Crystal & Symmetry & Case & Method & Result \\
\hline
Ti2NbIn & Cmcm & (001) surface, 7.1 Å film & r2SCAN & average distance from each atom to its closest neighbor 2.723 angstrom; slab thickness between the outermost nuclei 4.977 angstrom; minimum atomic pair distance r_min 2.648 angstrom \\
NaNb₃O₈ & No. 59 & - & r2SCAN & computed width of the largest electronic gap close to E_F 3.130 eV; computed E_LUMO − E_HOMO 3.130 eV \\
In2Ga3P5 & C2 & Cd substituting for Ga (site 2 of 2), 11.1% Cd & r2SCAN & lattice parameter a 12.69 angstrom; b lattice parameter 5.638 angstrom; unit-cell edge length c 8.969 angstrom; average distance from the dopant site to its 4 nearest neighbors 2.528 angstrom; relative change in volume per atom 1.443 % \\
wurtz-stannite Cu₂HgSiS₄ & - & manganese substituting for silicon (MnSi), 1/4 substitution & PBEsol & substitution energy 1.00 eV \\